First-principles data

| Formula | Space group | Method | ∂Pa/∂T at constant strain at 300 K [MPa/K] | Temperature derivative of thermal pressure in the b direction at 300 K [MPa/K] | Thermal pressure slope ∂Pth/∂T along c at 300 K [MPa/K] |
|---|---|---|---|---|---|
| SrTa4O11 | P6_322, #182 | DFT (r2SCAN) | 3.1 | 3.1 | 1.2 |
| zinc silicate | R-3, #148 | DFT (r2SCAN) | 0.17 | 0.17 | 0.37 |